1. gas-phase reaction CFCl3 → CFCl2 + Cl: r²SCAN-D4//PBE0-D3(BJ) reaction enthalpy for bond cleavage at 298 K 296.8 kJ mol⁻¹
2. gas-phase reaction TeF2 → TeF + F: ωB97M-V//PBE0-D3(BJ) (remark: spin-orbit coupling is treated only roughly) reaction enthalpy for bond cleavage at 298 K 356.1 kJ mol⁻¹, ΔG_r at 298 K and 1 bar 320 kJ mol⁻¹, ΔG_r at 500 K and 1 bar 296 kJ mol⁻¹, ΔG_r at 700 K and 1 bar 271 kJ mol⁻¹
3. gas-phase reaction Sn(OiPr)2 → Sn(OiPr) + OiPr: PBE0-D3(BJ) (remark: not checked against measurements) reaction enthalpy for bond cleavage at 298 K 332.9 kJ mol⁻¹, entropy of reaction, ΔS_rxn (T = 298 K, P = 1 bar) 181 J/(mol K)
4. gas-phase reaction Hf(NMe2)3(acac) → Hf(NMe2)2(acac) + NMe2, acac: acetylacetonato: ωB97M(2)//PBE0-D3(BJ) (remark: not checked against measurements) reaction enthalpy for bond cleavage at 298 K 326.9 kJ mol⁻¹